[harmonic transition-state theory on r²SCAN+rVV10//rev-vdW-DF2] CH₃CHCH* → CH₃CCH* + H* on the Si-terminated (101̄1) surface of hexagonal MoSi₂ (remark: the same calculation in rev-vdW-DF2 missed its lab check on barriers): decadic logarithm of the forward rate coefficient in s⁻¹ at 200 °C = 5.4, decadic logarithm of the forward rate coefficient in s⁻¹ at 300 °C = 6.7, decadic logarithm of the forward rate coefficient in s⁻¹ at 400 °C = 7.6, log10 of the backward rate constant in site⁻¹ s⁻¹ at 300 °C and unit coverages = 3.7
[harmonic transition-state theory on rev-vdW-DF2] AlH₂(N(CH₃)₃)* → AlH₂* + N(CH₃)₃* on the Ru(0001) surface (remark: this method missed its lab check on barriers): decadic logarithm of the forward rate coefficient in s⁻¹ at 200 °C = 0.1, decadic logarithm of the forward rate coefficient in s⁻¹ at 300 °C = 2.5, decadic logarithm of the forward rate coefficient in s⁻¹ at 400 °C = 4.2, log10 of the backward rate constant in site⁻¹ s⁻¹ at 300 °C and unit coverages = 6.7
[harmonic transition-state theory on RPBE//rev-vdW-DF2] the reaction AlH(CH3CH(CH3)O)* → AlH* + CH3CH(CH3)O* on Al-terminated γ-TiAl(110): decadic logarithm of the forward rate coefficient in s⁻¹ at 200 °C = 5.3, decadic logarithm of the forward rate coefficient in s⁻¹ at 300 °C = 6.6, decadic logarithm of the forward rate coefficient in s⁻¹ at 400 °C = 7.4, log10 of the backward rate constant in site⁻¹ s⁻¹ at 300 °C and unit coverages = 8.6
[harmonic transition-state theory on rev-vdW-DF2] the reaction (CH3)3CNH* → CH3C(CH3)NH* + CH3* on N/Ti-terminated TiN(100) (remark: this method missed its lab check on barriers): decadic logarithm of the forward rate coefficient in s⁻¹ at 200 °C = -2.8, decadic logarithm of the forward rate coefficient in s⁻¹ at 300 °C = 0.0, decadic logarithm of the forward rate coefficient in s⁻¹ at 400 °C = 2.0, log10 of the backward rate constant in site⁻¹ s⁻¹ at 300 °C and unit coverages = 3.5
[harmonic transition-state theory on optB88-vdW//rev-vdW-DF2] elementary step SiHOC(CH₃)(CHC(CH₃)(O))* → SiOC(CH₃)(CHC(CH₃)(O))* + H* over the Cu(111) slab (remark: the same calculation in rev-vdW-DF2 missed its lab check on barriers): decadic logarithm of the forward rate coefficient in s⁻¹ at 200 °C = 6.8, decadic logarithm of the forward rate coefficient in s⁻¹ at 300 °C = 8.0, decadic logarithm of the forward rate coefficient in s⁻¹ at 400 °C = 8.8, log10 of the backward rate constant in site⁻¹ s⁻¹ at 300 °C and unit coverages = 9.7
[harmonic transition-state theory on RPBE//rev-vdW-DF2] reaction Ti(N(CH3)2)2* + H* → Ti(N(CH3)2)* + HN(CH3)2* on Si/Ti-terminated Ti5Si3(0001) (remark: its magnetic state may differ from rev-vdW-DF2's; the program warned about an electronic state; the saddle is only one stage's, and another may be higher; DFT didn't follow the whole path): log10 k_fwd (s⁻¹ per site, unit coverages) at 200 °C = -6.9, log10 k_fwd (s⁻¹ per site, unit coverages) at 300 °C = -3.3, log10 k_fwd (s⁻¹ per site, unit coverages) at 400 °C = -0.7
[harmonic transition-state theory on r²SCAN+rVV10//rev-vdW-DF2] the reaction CHNH2* → NH2* + CH* on Rh(111) (remark: the same calculation in rev-vdW-DF2 missed its lab check on barriers; the slab's lower magnetic state isn't used): decadic logarithm of the forward rate coefficient in s⁻¹ at 200 °C = 3.1, decadic logarithm of the forward rate coefficient in s⁻¹ at 300 °C = 4.9, decadic logarithm of the forward rate coefficient in s⁻¹ at 400 °C = 6.3, log10 of the backward rate constant in site⁻¹ s⁻¹ at 300 °C and unit coverages = -0.5
[harmonic transition-state theory on RPBE//rev-vdW-DF2] surface reaction SiBr₂I(ads) → SiBr₂(ads) + I(ads) on C49-TiSi₂(021) with Si termination (lattice parameters a < c < b) (remark: the surface itself rearranges; a bond is so stretched that an adsorbate may be little more than its pieces; a lower path, on which other bonds change too, may exist; the barrier may be far too high, as the path may not begin at the reactant's lowest pose): decadic logarithm of the forward rate coefficient in s⁻¹ at 200 °C = 12.0, decadic logarithm of the forward rate coefficient in s⁻¹ at 300 °C = 12.2, decadic logarithm of the forward rate coefficient in s⁻¹ at 400 °C = 12.4
[harmonic transition-state theory on rev-vdW-DF2] the reaction Ni(cyclo[C(CHCH3)CHCHCHCH])(EtCp)* → Ni(EtCp)* + cyclo[C(CHCH3)CHCHCHCH]* on Ni/Si-terminated NiSi(111) (remark: this method missed its lab check on barriers; the barrier may be far too high, as the path may not begin at the reactant's lowest pose): decadic logarithm of the forward rate coefficient in s⁻¹ at 200 °C = 8.9, decadic logarithm of the forward rate coefficient in s⁻¹ at 300 °C = 9.8, decadic logarithm of the forward rate coefficient in s⁻¹ at 400 °C = 10.5, log10 of the backward rate constant in site⁻¹ s⁻¹ at 300 °C and unit coverages = -1.1
[harmonic transition-state theory on r²SCAN+rVV10//rev-vdW-DF2] the reaction AlCpCl* → Al(Cp)* + Cl* on Al-terminated Al3Ta(110) (remark: the same calculation in rev-vdW-DF2 missed its lab check on barriers): decadic logarithm of the forward rate coefficient in s⁻¹ at 200 °C = 8.0, decadic logarithm of the forward rate coefficient in s⁻¹ at 300 °C = 8.8, decadic logarithm of the forward rate coefficient in s⁻¹ at 400 °C = 9.3, log10 of the backward rate constant in site⁻¹ s⁻¹ at 300 °C and unit coverages = 12.8
[harmonic transition-state theory on r²SCAN+rVV10//rev-vdW-DF2] the reaction SiH2F* → SiH2* + F* on Si-terminated Mo3Si(110) (remark: the same calculation in rev-vdW-DF2 missed its lab check on barriers): decadic logarithm of the forward rate coefficient in s⁻¹ at 200 °C = 8.8, decadic logarithm of the forward rate coefficient in s⁻¹ at 300 °C = 9.4, decadic logarithm of the forward rate coefficient in s⁻¹ at 400 °C = 9.9, log10 of the backward rate constant in site⁻¹ s⁻¹ at 300 °C and unit coverages = 9.4
[harmonic transition-state theory on rev-vdW-DF2] surface reaction Al(CH₃CH(CH₂)CH₃)2Cl(ads) → Al(CH₃CH(CH₂)CH₃)2(ads) + Cl(ads) on NiAl(110) with mixed Al/Ni termination (remark: this method missed its lab check on barriers; the saddle has no imaginary mode on a rigid slab): decadic logarithm of the forward rate coefficient in s⁻¹ at 200 °C = 9.9, decadic logarithm of the forward rate coefficient in s⁻¹ at 300 °C = 10.4, decadic logarithm of the forward rate coefficient in s⁻¹ at 400 °C = 10.8, log10 of the backward rate constant in site⁻¹ s⁻¹ at 300 °C and unit coverages = 11.2, log10 of the reactive uptake coefficient per gas-surface collision at T = 300 °C = 0.0
[harmonic transition-state theory on rev-vdW-DF2] surface reaction CH₃_ads → CH₂_ads + H_ads on single-crystal Mo(111) (remark: this method missed its lab check on barriers): decadic logarithm of the forward rate coefficient in s⁻¹ at 200 °C = 6.7, decadic logarithm of the forward rate coefficient in s⁻¹ at 300 °C = 7.8, decadic logarithm of the forward rate coefficient in s⁻¹ at 400 °C = 8.6, log10 of the backward rate constant in site⁻¹ s⁻¹ at 300 °C and unit coverages = 5.9
[harmonic transition-state theory on optB88-vdW//rev-vdW-DF2] elementary step C₂H₄* → 2CH₂* on the Co(0001) surface (remark: the same calculation in rev-vdW-DF2 missed its lab check on barriers): decadic logarithm of the forward rate coefficient in s⁻¹ at 200 °C = 3.2, decadic logarithm of the forward rate coefficient in s⁻¹ at 300 °C = 4.9, decadic logarithm of the forward rate coefficient in s⁻¹ at 400 °C = 6.2, log10 of the backward rate constant in site⁻¹ s⁻¹ at 300 °C and unit coverages = 8.2, log10 of the reactive uptake coefficient per gas-surface collision at T = 300 °C = -2.6
[harmonic transition-state theory on r²SCAN+rVV10//rev-vdW-DF2] elementary step *Cp → *cyclo[CCHCHCHCH] + *H on the Hf/N termination of HfN(100) (remark: the same calculation in rev-vdW-DF2 missed its lab check on barriers; the program warned about an electronic state): decadic logarithm of the forward rate coefficient in s⁻¹ at 200 °C = -2.3, decadic logarithm of the forward rate coefficient in s⁻¹ at 300 °C = 0.2, decadic logarithm of the forward rate coefficient in s⁻¹ at 400 °C = 2.0, log10 of the backward rate constant in site⁻¹ s⁻¹ at 300 °C and unit coverages = 0.0
[harmonic transition-state theory on rev-vdW-DF2] reaction AlH(CH₃)₂* + CoCl₂* → AlH(CH₃)₂Cl* + CoCl* on the Al/Co-terminated CoAl(110) surface (remark: this method missed its lab check on barriers; the program warned about an electronic state; close to its periodic image, so may depend on the cell's size; only an estimate, as no saddle converged; further bonds break past the saddle): log10 k_fwd (s⁻¹ per site, unit coverages) at 200 °C = 9.7, log10 k_fwd (s⁻¹ per site, unit coverages) at 300 °C = 10.0, log10 k_fwd (s⁻¹ per site, unit coverages) at 400 °C = 10.3, log10 of the backward rate constant in site⁻¹ s⁻¹ at 300 °C and unit coverages = 9.9
[harmonic transition-state theory on r²SCAN+rVV10//rev-vdW-DF2] reaction Ir(acac)3* → Ir(acac)2* + acac* on Ir(111) precovered with 1.9 acac per nm², 1.61 nm² cell, acac: acetylacetonate (remark: the same calculation in rev-vdW-DF2 missed its lab check on clean surfaces' barriers; the barrier may be too high, as the path starts above the reactants' lowest state; DFT didn't follow the whole path; may be too fast, as any rise to the separated fragments isn't counted): decadic logarithm of the forward rate coefficient in s⁻¹ at 200 °C = -6.9, decadic logarithm of the forward rate coefficient in s⁻¹ at 300 °C = -4.1, decadic logarithm of the forward rate coefficient in s⁻¹ at 400 °C = -2.1, log10 of the reactive uptake coefficient at 300 °C, excluding site blocking by the layer = -13.0
[harmonic transition-state theory on rev-vdW-DF2] the reaction CHNH2* → CHNH* + H* on Al/Rh-terminated RhAl(110) (remark: this method missed its lab check on barriers): decadic logarithm of the forward rate coefficient in s⁻¹ at 200 °C = 6.5, decadic logarithm of the forward rate coefficient in s⁻¹ at 300 °C = 7.7, decadic logarithm of the forward rate coefficient in s⁻¹ at 400 °C = 8.5, log10 of the backward rate constant in site⁻¹ s⁻¹ at 300 °C and unit coverages = 3.6
[harmonic transition-state theory on rev-vdW-DF2] breakdown of CNH₂ already adsorbed on Si-terminated NiSi₂(111) into NH₂* and adsorbed C (remark: this method missed its lab check on barriers): decadic logarithm of the forward rate coefficient in s⁻¹ at 200 °C = 3.4, decadic logarithm of the forward rate coefficient in s⁻¹ at 300 °C = 5.1, decadic logarithm of the forward rate coefficient in s⁻¹ at 400 °C = 6.3, log10 of the backward rate constant in site⁻¹ s⁻¹ at 300 °C and unit coverages = 3.3
[harmonic transition-state theory on r²SCAN+rVV10//rev-vdW-DF2] surface reaction Al(N(CH₃)₂)3Cl(ads) → Al(N(CH₃)₂)2Cl(ads) + N(CH₃)₂(ads) on IrAl(110) with mixed Al/Ir termination (remark: the same calculation in rev-vdW-DF2 missed its lab check on barriers; DFT didn't follow the whole path): decadic logarithm of the forward rate coefficient in s⁻¹ at 200 °C = 5.2, decadic logarithm of the forward rate coefficient in s⁻¹ at 300 °C = 6.6, decadic logarithm of the forward rate coefficient in s⁻¹ at 400 °C = 7.5, log10 of the backward rate constant in site⁻¹ s⁻¹ at 300 °C and unit coverages = 1.4
[harmonic transition-state theory on optB88-vdW//rev-vdW-DF2] the reaction Ti(N(CH3)2)2Cl2* + AlH(CH3)2* → Ti(N(CH3)2)2Cl* + AlH(CH3)2Cl* on Al-terminated Al3Ti(110) (remark: the same calculation in rev-vdW-DF2 missed its lab check on barriers; the program warned about an electronic state): log10 k_fwd (s⁻¹ per site, unit coverages) at 200 °C = 7.2, log10 k_fwd (s⁻¹ per site, unit coverages) at 300 °C = 8.3, log10 k_fwd (s⁻¹ per site, unit coverages) at 400 °C = 9.0, log10 of the backward rate constant in site⁻¹ s⁻¹ at 300 °C and unit coverages = 7.0
[harmonic transition-state theory on RPBE//rev-vdW-DF2] the reaction Ru(cyclo[CCHCHCHCH])* → Ru* + cyclo[CCHCHCHCH]* on Ru/Si-terminated CsCl-type RuSi(110) (remark: no saddle, and the path may rise further): decadic logarithm of the forward rate coefficient in s⁻¹ at 200 °C = -4.8, decadic logarithm of the forward rate coefficient in s⁻¹ at 300 °C = -1.6, decadic logarithm of the forward rate coefficient in s⁻¹ at 400 °C = 0.7, log10 of the backward rate constant in site⁻¹ s⁻¹ at 300 °C and unit coverages = 9.6
[harmonic transition-state theory on RPBE//rev-vdW-DF2] SiBrI(a) → SiBr(a) + I(a) on the Si-terminated (112) face of the tetragonal polymorph of WSi₂ (remark: the saddle is mainly another motion than the bond's breaking): decadic logarithm of the forward rate coefficient in s⁻¹ at 200 °C = 11.5, decadic logarithm of the forward rate coefficient in s⁻¹ at 300 °C = 11.6, decadic logarithm of the forward rate coefficient in s⁻¹ at 400 °C = 11.7, log10 of the backward rate constant in site⁻¹ s⁻¹ at 300 °C and unit coverages = 7.8
[harmonic transition-state theory on rev-vdW-DF2] CH₂NCH(ads) → CH₂NC(ads) + H(ads) on Si-terminated IrSi(011) (axes b < a < c) (remark: this method missed its lab check on barriers): decadic logarithm of the forward rate coefficient in s⁻¹ at 200 °C = 6.3, decadic logarithm of the forward rate coefficient in s⁻¹ at 300 °C = 7.5, decadic logarithm of the forward rate coefficient in s⁻¹ at 400 °C = 8.3, log10 of the backward rate constant in site⁻¹ s⁻¹ at 300 °C and unit coverages = 6.1